{"formula": "cubic AlAs", "sg": "F-43m, No. 216", "case": "primary knock-on arsenic atom, struck atom bonded to 4 Al, 29.7 eV transferred, single event, 144 atoms per cell, 0 K, initial momentum along [-0.2 -1 -0.57], 29° off the direction to a bonded atom, Al lying 2.1 Å downrange at a lateral offset of 1.2 Å", "xc": "HSE06 on r2SCAN geometries", "remark": "not checked against measurements", "E_stored (relaxed defect configuration) [eV]": 11.13}
{"formula": "AlSb", "sg": "F-43m", "case": "recoiling Al atom, bonded to 4 Sb, 144-atom cell at 0 K, kicked along [1 1 0.17], 28° from pointing at a bonded neighbour, on a line that passes 0.5 Å from the Al atom 4.3 Å ahead, one trajectory after a recoil of 15.7 eV", "xc": "HSE06 on r2SCAN geometries", "remark": "not checked against measurements", "E_stored (relaxed defect configuration) [eV]": 2.66}
{"formula": "S2W", "case": "primary knock-on tungsten atom, 2H phase, S coordination 6, 150 atoms, 0 K, r2SCAN+rVV10 a and c, recoil ~3° from the direction opposite one bond, 42° from the nearest bond, polar angle 47° from c, impact parameter 1.3 Å relative to the S atom 3.8 Å ahead, one trajectory, recoil energy 20.6 eV", "xc": "r²SCAN", "remark": "not checked against measurements", "E_stored (relaxed defect configuration) [eV]": 9.55}
{"formula": "GaInO4Zn", "case": "primary knock-on oxygen atom, layered, Ga/Zn ordered, cell edges b < a < c, bound to 1 Ga and 3 In, 182 atoms in the cell, 0 K, PKA direction [-1 0.49 -0.37] (60° from the nearest bond direction), aimed 0.8 Å wide of the Zn atom 3.7 Å ahead, one 20.6 eV recoil trajectory", "xc": "RPBE on r2SCAN geometries", "remark": "not checked against measurements; may depend on the k-points and the cell's size", "E_stored (relaxed defect configuration) [eV]": 5.66}
{"formula": "O2Si", "case": "primary knock-on silicon atom, α-quartz structure, PKA coordinated by 4 O, 180-atom supercell, T = 0 K, recoil direction ~3° from [10-10] and 50° from the direction to a bonded neighbor, impact parameter 1.0 Å to the O atom 4.0 Å ahead, single trajectory at a PKA energy of 35.7 eV", "xc": "RPBE on r2SCAN geometries", "remark": "not checked against measurements", "E_stored (relaxed defect configuration) [eV]": 6.49}
{"formula": "hexagonal GaN", "sg": "P63mc, No. 186", "case": "primary knock-on nitrogen atom, wurtzite, PKA bonded to 4 Ga, 192-atom supercell at 0 K, launched toward a bonded neighbor about 3° off that bond axis, 3° from the direction to a bonded neighbor, 71° from the c axis, impact parameter 0.1 Å with the Ga atom 1.9 Å ahead, single trajectory at a PKA energy of 29.7 eV", "xc": "PBEsol on r2SCAN geometries", "remark": "not checked against measurements", "E_stored (relaxed defect configuration) [eV]": 7.39}
{"formula": "MoS2", "case": "primary knock-on sulfur atom, 2H polytype, coordinated by 3 Mo, 150-atom supercell, T = 0 K, r2SCAN+rVV10 lattice parameters, recoil direction about 3° from [10-10] and 65° from the direction to a bonded neighbor, impact parameter 1.4 Å with the Mo atom 3.7 Å ahead, single trajectory at a recoil energy of 15.7 eV", "xc": "PBEsol on r2SCAN geometries", "remark": "not checked against measurements", "E_stored (relaxed defect configuration) [eV]": 5.55}
{"formula": "AlF3", "case": "primary knock-on fluorine atom, α-AlF3 structure, struck atom bonded to 2 Al, 176-atom cell, T = 0 K, recoil about 3° off [0001] and 54° off the nearest bond vector, passing 0.8 Å from the F atom 4.1 Å ahead, one 15.7 eV recoil run", "xc": "HSE06 on r2SCAN geometries", "remark": "not checked against measurements", "E_stored (relaxed defect configuration) [eV]": 5.47}